Calculated properties

compound, symmetry, method, remark, E_f [eV/atom]
V4MoIr5, P4/mmm, GGA-PBEsol, -, -0.47
Ba6Au3AsP2, Immm, GGA-PBEsol, -, -0.91
NbMoS3Se, Cm, rVV10, -, -0.98
HfPt2Se3Te3, Cm, rVV10, -, -0.56
ordered Cd₀.₆₂₅Zn₀.₃₇₅S₀.₃₇₅Se₀.₆₂₅, #156, r²SCAN+SOC, -, -0.77
BaCa₂Mg, #99, PET-OMat-S (machine-learned potential), -, -0.01
Al₄GaNP₄, #44, GGA-PBEsol, -, -0.55
Ti₆In₂Se, #225, WC, doubtful: it includes the strain energy of another functional's geometry, -0.35